compound; case; theory; remark; activation barrier (from the adsorbed state) [eV]; transition-state energy (relative to the separated reactants) [eV]; reverse barrier (from the adsorbed products) [eV]; overall barrier (largest rise from any state to a later one, desorption included) [eV]
hydroxylated α-quartz SiO2(0001) with 9.7 geminal silanols per nm²; etch step (*O)2Si(OH)2 + COF2(g) → (*O)2SiF(OH) + COF(OH)(g) (COF2 replacing OH), 1.44 nm² cell; ωB97M-V//r2SCAN+rVV10; r2SCAN+rVV10 missed its lab check on barriers; 1.24; 0.91; 2.12; 1.24